Computed values

When a sheet of palladium diarsenide [I4/mmm] (layer count 1) is calculated with PBE+D3(BJ), the heat of formation is 0.1 eV/atom.